Relaxed structures from a DFT study of O on Si's site at the Lomer edge dislocation in Si (Fd-3m)

They can include metastable forms and reference structures, such as a clean host or a free molecule. Learned potentials proposed many of the starting structures, and made any amorphous part.

The defect in the dipole's cell (OSi559, charge -2), relaxed in r2SCAN:
560
Lattice="19.118 -19.3038 -1.9265 19.1181 19.3038 1.9234 0 0 15.3992" pbc="T T T"
Si 12.071 -11.633 -0.07
Si 19.195 -17.247 0.002
Si 21.214 -15.865 0
Si 17.385 -15.841 0.002
Si 15.893 -11.673 0.005
Si 19.625 -11.737 -0.002
Si 23.472 -11.73 -0.001
Si 25.453 -10.363 0.002
Si 14.006 -10.345 -0.043
Si 17.783 -10.311 0.001
Si 21.553 -10.344 -0.001
Si 8.278 -6.473 -0.011
Si 12.12 -6.471 -0.012
Si 15.83 -6.31 -0.012
Si 19.542 -6.19 -0.002
Si 23.403 -6.16 0.001
Si 27.348 -6.03 0.005
Si 31.266 -6.026 0.006
Si 10.199 -5.237 -0.008
Si 6.495 -5.022 -0.007
Si 13.903 -5.019 -0.008
Si 17.587 -4.816 -0.006
Si 21.405 -4.797 0
Si 25.295 -4.728 0.003
Si 33.325 -4.725 0.004
Si 29.307 -4.562 0.009
Si 9.011 -1.239 -0.005
Si 11.396 -1.235 -0.005
Si 5.41 -0.761 -0.002
Si 14.996 -0.76 -0.004
Si 1.534 -0.704 -0.001
Si 18.856 -0.709 -0.002
Si 22.721 -0.668 0
Si 35.891 -0.656 -0.001
Si 26.642 -0.547 0.011
Si 31.961 -0.54 0.009
Si 18.849 -18.591 1.927
Si 17.58 -14.483 1.926
Si 21.397 -14.492 1.925
Si 19.533 -13.103 1.925
Si 23.401 -13.131 1.925
Si 15.824 -12.992 1.926
Si 10.195 -9.02 1.907
Si 14.032 -9.038 1.885
Si 17.787 -8.976 1.924
Si 21.557 -8.95 1.924
Si 25.451 -8.927 1.927
Si 29.309 -8.919 1.928
Si 8.265 -7.753 1.91
Si 12.125 -7.751 1.91
Si 15.879 -7.639 1.903
Si 19.635 -7.556 1.924
Si 23.477 -7.562 1.926
Si 27.378 -7.475 1.93
Si 10.202 -3.99 1.918
Si 6.588 -3.719 1.918
Si 13.817 -3.715 1.917
Si 17.4 -3.458 1.919
Si 21.222 -3.426 1.924
Si 25.161 -3.335 1.931
Si 33.453 -3.331 1.932
Si 29.302 -3.102 1.936
Si 8.512 -2.475 1.919
Si 11.891 -2.474 1.92
Si 4.988 -2.097 1.922
Si 15.42 -2.095 1.92
Si 19.212 -2.052 1.923
Si 23.068 -2.016 1.928
Si 35.56 -2.01 1.927
Si 27.057 -1.888 1.94
Si 31.554 -1.885 1.939
Si 7.945 1.899 1.924
Si 12.453 1.901 1.924
Si 3.939 2.025 1.925
Si 16.444 2.032 1.925
Si 20.294 2.058 1.927
Si 24.088 2.099 1.935
Si 34.515 2.1 1.933
Si 10.203 3.115 1.925
Si 6.048 3.345 1.925
Si 14.348 3.349 1.926
Si 18.289 3.44 1.926
Si 22.106 3.461 1.928
Si 25.693 3.712 1.94
Si 32.912 3.716 1.94
Si 29.303 3.961 1.944
Si 8.259 7.489 1.927
Si 12.128 7.49 1.928
Si 16.031 7.577 1.927
Si 19.875 7.568 1.924
Si 23.608 7.629 1.929
Si 27.43 7.67 1.855
Si 10.196 8.934 1.929
Si 14.055 8.942 1.928
Si 17.951 8.962 1.926
Si 21.72 8.992 1.926
Si 25.495 8.956 1.882
Si 29.31 9 1.902
Si 23.687 12.99 1.913
Si 16.101 13.15 1.929
Si 19.972 13.115 1.925
Si 18.107 14.506 1.927
Si 21.93 14.485 1.92
Si 27.612 2.455 1.977
Si 30.995 2.456 1.976
Si 21.217 -15.864 3.85
Si 15.895 -11.675 3.847
Si 12.127 -11.549 3.825
Si 10.191 -10.29 3.837
Si 14.049 -10.289 3.832
Si 17.786 -10.314 3.848
Si 8.276 -6.476 3.838
Si 12.121 -6.474 3.837
Si 15.824 -6.321 3.835
Si 19.541 -6.19 3.848
Si 10.198 -5.241 3.84
Si 6.495 -5.024 3.841
Si 13.903 -5.021 3.841
Si 17.581 -4.822 3.841
Si 9.012 -1.242 3.845
Si 11.396 -1.238 3.846
Si 5.414 -0.764 3.849
Si 14.992 -0.763 3.847
Si 18.849 -0.713 3.849
Si 7.552 0.547 3.848
Si 12.854 0.553 3.848
Si 16.791 0.683 3.85
Si 29.307 5.237 3.84
Si 27.386 6.465 3.828
Si 31.226 6.467 3.827
Si 21.721 10.327 3.848
Si 25.477 10.264 3.81
Si 23.63 11.663 3.828
Si 22.119 15.844 3.846
Si 20.308 17.253 3.848
Si 19.199 -17.246 3.851
Si 17.389 -15.84 3.852
Si 19.633 -11.733 3.85
Si 23.475 -11.728 3.851
Si 25.454 -10.361 3.853
Si 21.559 -10.339 3.852
Si 23.4 -6.163 3.853
Si 27.347 -6.032 3.856
Si 31.267 -6.029 3.857
Si 21.404 -4.796 3.851
Si 25.291 -4.733 3.858
Si 33.329 -4.731 3.858
Si 29.307 -4.566 3.86
Si 1.542 -0.708 3.851
Si 22.711 -0.675 3.856
Si 35.901 -0.662 3.855
Si 26.646 -0.552 3.869
Si 31.958 -0.546 3.869
Si 3.606 0.67 3.85
Si 20.652 0.718 3.853
Si 24.513 0.768 3.861
Si 34.091 0.768 3.859
Si 28.109 1.228 3.899
Si 30.494 1.232 3.899
Si 10.198 4.58 3.851
Si 6.175 4.745 3.851
Si 14.215 4.748 3.851
Si 18.102 4.81 3.851
Si 21.913 4.818 3.852
Si 25.599 5.021 3.858
Si 33.013 5.023 3.857
Si 8.238 6.044 3.853
Si 12.158 6.047 3.853
Si 16.106 6.178 3.853
Si 19.964 6.203 3.852
Si 23.669 6.308 3.85
Si 14.051 10.378 3.854
Si 17.949 10.355 3.852
Si 16.03 11.744 3.853
Si 19.875 11.748 3.85
Si 12.127 11.83 3.857
Si 18.286 15.878 3.851
Si 29.303 3.98 5.749
Si 27.375 7.753 5.75
Si 18.847 -18.591 5.776
Si 17.578 -14.481 5.775
Si 21.397 -14.492 5.775
Si 19.532 -13.103 5.775
Si 23.4 -13.132 5.775
Si 15.825 -12.987 5.774
Si 10.195 -9.009 5.763
Si 14.046 -9.017 5.769
Si 17.787 -8.977 5.774
Si 21.56 -8.947 5.779
Si 25.452 -8.925 5.78
Si 29.309 -8.916 5.781
Si 8.262 -7.747 5.766
Si 12.128 -7.745 5.765
Si 15.89 -7.625 5.77
Si 19.636 -7.556 5.775
Si 23.48 -7.556 5.784
Si 27.378 -7.471 5.784
Si 10.202 -3.994 5.767
Si 6.589 -3.722 5.769
Si 13.815 -3.719 5.768
Si 17.397 -3.463 5.769
Si 21.219 -3.429 5.777
Si 25.158 -3.338 5.786
Si 33.456 -3.335 5.787
Si 29.302 -3.104 5.787
Si 8.513 -2.478 5.769
Si 11.89 -2.477 5.769
Si 4.99 -2.1 5.773
Si 15.418 -2.098 5.771
Si 19.208 -2.056 5.773
Si 23.063 -2.021 5.782
Si 35.564 -2.015 5.781
Si 27.052 -1.895 5.793
Si 31.559 -1.894 5.793
Si 7.947 1.898 5.774
Si 12.452 1.901 5.774
Si 3.942 2.025 5.775
Si 16.441 2.032 5.774
Si 20.29 2.06 5.776
Si 24.085 2.105 5.781
Si 34.517 2.106 5.779
Si 27.61 2.476 5.807
Si 30.998 2.477 5.807
Si 10.203 3.115 5.776
Si 6.05 3.346 5.775
Si 14.346 3.35 5.776
Si 18.285 3.441 5.776
Si 22.102 3.462 5.778
Si 25.688 3.723 5.787
Si 32.917 3.726 5.786
Si 8.26 7.49 5.779
Si 12.127 7.492 5.779
Si 16.028 7.579 5.778
Si 19.868 7.572 5.777
Si 23.606 7.627 5.772
Si 10.195 8.936 5.781
Si 14.053 8.944 5.781
Si 17.945 8.967 5.779
Si 21.716 8.989 5.773
Si 25.452 9.013 5.757
Si 23.693 12.98 5.759
Si 16.104 13.146 5.78
Si 19.973 13.116 5.775
Si 18.107 14.506 5.777
Si 21.936 14.479 5.767
Si 29.307 5.257 7.636
Si 19.192 -17.245 7.7
Si 21.212 -15.864 7.699
Si 17.381 -15.839 7.699
Si 15.889 -11.674 7.698
Si 19.626 -11.736 7.701
Si 23.473 -11.73 7.701
Si 12.102 -11.581 7.7
Si 25.453 -10.363 7.704
Si 10.191 -10.292 7.684
Si 14.028 -10.311 7.694
Si 17.781 -10.314 7.698
Si 21.554 -10.343 7.701
Si 8.278 -6.474 7.694
Si 12.121 -6.472 7.693
Si 15.832 -6.309 7.696
Si 19.543 -6.189 7.701
Si 23.407 -6.153 7.712
Si 27.349 -6.025 7.711
Si 31.265 -6.021 7.711
Si 10.199 -5.238 7.694
Si 6.494 -5.023 7.696
Si 13.904 -5.02 7.695
Si 17.588 -4.814 7.698
Si 21.406 -4.794 7.705
Si 25.299 -4.716 7.722
Si 33.32 -4.714 7.723
Si 29.307 -4.555 7.718
Si 9.012 -1.242 7.694
Si 11.396 -1.238 7.695
Si 5.414 -0.764 7.699
Si 14.992 -0.763 7.696
Si 1.541 -0.708 7.701
Si 18.85 -0.713 7.698
Si 22.715 -0.67 7.705
Si 35.897 -0.658 7.704
Si 26.652 -0.538 7.712
Si 31.952 -0.533 7.712
Si 7.552 0.546 7.698
Si 12.855 0.553 7.698
Si 3.605 0.67 7.699
Si 16.792 0.683 7.699
Si 20.654 0.718 7.7
Si 24.517 0.774 7.706
Si 34.088 0.775 7.705
Si 28.111 1.247 7.733
Si 30.493 1.25 7.732
Si 10.198 4.58 7.701
Si 6.175 4.745 7.701
Si 14.215 4.747 7.701
Si 18.102 4.81 7.701
Si 21.915 4.82 7.701
Si 25.599 5.032 7.705
Si 33.013 5.035 7.704
Si 8.238 6.043 7.703
Si 12.158 6.047 7.703
Si 16.106 6.178 7.703
Si 19.964 6.203 7.701
Si 23.669 6.314 7.698
Si 27.385 6.481 7.676
Si 31.228 6.483 7.674
Si 21.721 10.326 7.699
Si 25.463 10.284 7.695
Si 14.05 10.38 7.707
Si 17.946 10.359 7.706
Si 19.874 11.748 7.702
Si 23.619 11.676 7.694
Si 12.127 11.834 7.711
Si 16.027 11.75 7.711
Si 22.123 15.839 7.695
Si 18.289 15.875 7.704
Si 20.312 17.249 7.698
Si 18.831 -18.587 9.626
Si 17.561 -14.483 9.625
Si 21.388 -14.493 9.626
Si 19.522 -13.107 9.626
Si 23.395 -13.134 9.626
Si 15.814 -12.986 9.623
Si 10.196 -9.021 9.617
Si 14.044 -9.022 9.616
Si 17.787 -8.978 9.623
Si 21.557 -8.951 9.626
Si 25.452 -8.926 9.629
Si 29.309 -8.917 9.63
Si 8.265 -7.752 9.619
Si 12.125 -7.751 9.618
Si 15.888 -7.629 9.62
Si 19.635 -7.558 9.624
Si 23.477 -7.563 9.629
Si 27.379 -7.473 9.632
Si 10.202 -3.989 9.619
Si 6.588 -3.718 9.62
Si 13.817 -3.714 9.62
Si 17.403 -3.456 9.623
Si 21.226 -3.423 9.63
Si 29.302 -3.078 9.642
Si 8.512 -2.474 9.62
Si 11.891 -2.473 9.621
Si 4.987 -2.096 9.624
Si 15.421 -2.095 9.622
Si 19.215 -2.05 9.626
Si 23.071 -2.01 9.635
Si 35.555 -2.004 9.634
Si 7.945 1.899 9.623
Si 12.454 1.901 9.623
Si 3.938 2.025 9.625
Si 16.445 2.032 9.624
Si 20.298 2.06 9.625
Si 24.099 2.111 9.628
Si 34.505 2.113 9.626
Si 27.636 2.525 9.631
Si 30.973 2.525 9.63
Si 10.203 3.115 9.626
Si 6.047 3.345 9.624
Si 14.349 3.349 9.626
Si 18.291 3.44 9.626
Si 22.111 3.463 9.625
Si 25.694 3.735 9.634
Si 32.912 3.738 9.633
Si 29.305 4.058 9.57
Si 8.259 7.489 9.629
Si 12.128 7.491 9.629
Si 16.031 7.577 9.629
Si 19.874 7.569 9.627
Si 23.612 7.627 9.623
Si 27.401 7.718 9.626
Si 10.196 8.934 9.631
Si 14.055 8.942 9.631
Si 17.95 8.963 9.629
Si 21.721 8.989 9.623
Si 25.474 8.989 9.619
Si 23.685 12.992 9.621
Si 19.971 13.117 9.628
Si 16.097 13.157 9.639
Si 18.105 14.508 9.632
Si 21.929 14.487 9.624
Si 25.178 -3.305 9.652
Si 33.436 -3.301 9.652
Si 27.074 -1.836 9.664
Si 31.536 -1.834 9.663
Si 21.18 -15.864 11.549
Si 17.303 -15.833 11.549
Si 15.894 -11.674 11.546
Si 19.628 -11.737 11.549
Si 23.473 -11.73 11.55
Si 12.105 -11.605 11.498
Si 14.025 -10.322 11.534
Si 17.784 -10.313 11.548
Si 21.555 -10.344 11.55
Si 8.277 -6.472 11.541
Si 12.121 -6.471 11.541
Si 15.83 -6.311 11.544
Si 19.541 -6.191 11.549
Si 10.198 -5.237 11.543
Si 6.494 -5.022 11.544
Si 13.904 -5.019 11.544
Si 17.587 -4.816 11.547
Si 9.011 -1.239 11.545
Si 11.396 -1.235 11.546
Si 5.408 -0.761 11.549
Si 14.997 -0.76 11.547
Si 7.548 0.548 11.548
Si 12.858 0.554 11.548
Si 3.597 0.671 11.55
Si 16.8 0.684 11.549
Si 25.628 5.057 11.548
Si 32.987 5.06 11.547
Si 23.681 6.314 11.548
Si 27.494 6.391 11.521
Si 31.124 6.397 11.517
Si 21.721 10.325 11.548
Si 25.465 10.279 11.54
Si 23.621 11.673 11.544
Si 22.116 15.846 11.55
Si 19.134 -17.237 11.55
Si 25.453 -10.363 11.552
Si 23.402 -6.16 11.553
Si 27.349 -6.027 11.556
Si 31.265 -6.023 11.557
Si 21.404 -4.797 11.551
Si 25.293 -4.729 11.557
Si 33.326 -4.726 11.557
Si 29.307 -4.555 11.559
Si 1.529 -0.701 11.553
Si 18.861 -0.707 11.551
Si 22.733 -0.66 11.559
Si 35.879 -0.647 11.558
Si 26.701 -0.449 11.598
Si 31.903 -0.444 11.598
Si 20.67 0.721 11.55
Si 24.542 0.783 11.554
Si 34.063 0.784 11.553
Si 28.129 1.413 11.636
Si 30.475 1.418 11.635
Si 10.198 4.58 11.55
Si 6.171 4.745 11.55
Si 14.22 4.747 11.551
Si 18.112 4.809 11.552
Si 21.933 4.818 11.551
Si 29.313 4.997 11.625
Si 8.236 6.042 11.553
Si 12.16 6.046 11.553
Si 16.111 6.176 11.553
Si 19.976 6.199 11.552
Si 14.05 10.379 11.556
Si 17.948 10.355 11.553
Si 16.03 11.744 11.557
Si 19.875 11.747 11.551
Si 12.126 11.832 11.559
Si 18.281 15.882 11.557
Si 20.305 17.256 11.552
Si 27.397 7.698 13.422
Si 18.837 -18.59 13.475
Si 17.569 -14.486 13.474
Si 21.391 -14.494 13.473
Si 19.526 -13.107 13.472
Si 23.397 -13.134 13.473
Si 15.837 -12.974 13.48
Si 10.195 -9.019 13.456
Si 14.04 -9.027 13.454
Si 17.787 -8.978 13.473
Si 21.557 -8.951 13.475
Si 25.452 -8.926 13.477
Si 29.309 -8.918 13.478
Si 8.265 -7.752 13.464
Si 12.125 -7.75 13.463
Si 15.886 -7.633 13.466
Si 19.635 -7.558 13.474
Si 23.477 -7.562 13.477
Si 27.378 -7.474 13.479
Si 10.202 -3.989 13.468
Si 6.588 -3.718 13.469
Si 13.816 -3.714 13.468
Si 17.401 -3.457 13.47
Si 21.222 -3.428 13.475
Si 25.166 -3.327 13.476
Si 33.448 -3.323 13.477
Si 29.302 -3.093 13.486
Si 8.512 -2.474 13.469
Si 11.89 -2.473 13.47
Si 4.987 -2.097 13.473
Si 15.42 -2.096 13.471
Si 19.214 -2.052 13.474
Si 23.068 -2.018 13.477
Si 35.559 -2.012 13.476
Si 27.06 -1.872 13.481
Si 31.551 -1.87 13.48
Si 7.938 1.9 13.473
Si 12.461 1.902 13.473
Si 3.915 2.028 13.475
Si 16.469 2.034 13.473
Si 20.357 2.067 13.476
Si 24.225 2.124 13.48
Si 34.378 2.127 13.478
Si 10.203 3.117 13.475
Si 6.036 3.346 13.474
Si 14.361 3.35 13.475
Si 18.325 3.441 13.475
Si 22.189 3.468 13.475
Si 25.816 3.796 13.497
Si 32.789 3.8 13.496
Si 8.259 7.489 13.477
Si 12.128 7.491 13.478
Si 16.03 7.577 13.477
Si 19.873 7.568 13.475
Si 23.607 7.627 13.47
Si 10.196 8.934 13.48
Si 14.054 8.942 13.479
Si 17.949 8.963 13.477
Si 21.718 8.989 13.473
Si 25.476 8.979 13.458
Si 29.31 8.992 13.463
Si 23.687 12.99 13.468
Si 16.102 13.149 13.48
Si 19.972 13.115 13.475
Si 18.107 14.505 13.478
Si 21.931 14.485 13.473
Si 27.823 2.664 13.621
Si 30.778 2.671 13.616
O 29.301 3.642 14.114
Si 29.304 4.989 15.303
Si 27.444 6.363 15.308
Si 31.167 6.362 15.307
Si 7.549 0.548 15.398
Si 12.858 0.554 15.398
Si 3.599 0.671 15.399
Si 16.798 0.684 15.399
Si 20.664 0.718 15.401
Si 24.529 0.771 15.408
Si 34.076 0.772 15.406
Si 10.198 4.58 15.4
Si 6.172 4.744 15.4
Si 14.219 4.747 15.4
Si 18.108 4.808 15.399
Si 21.923 4.814 15.399
Si 25.577 5.04 15.43
Si 33.035 5.041 15.428
Si 8.236 6.042 15.401
Si 12.16 6.046 15.402
Si 16.11 6.176 15.401
Si 19.971 6.199 15.398
Si 23.656 6.327 15.405
Si 21.721 10.325 15.397
Si 25.469 10.274 15.379
Si 14.051 10.379 15.404
Si 17.949 10.355 15.402
Si 16.03 11.744 15.404
Si 19.875 11.747 15.4
Si 23.623 11.669 15.39
Si 12.127 11.832 15.406
Si 22.117 15.845 15.397
Si 18.285 15.877 15.402
Si 20.306 17.253 15.399
Si 28.114 1.225 15.458
Si 30.49 1.232 15.456
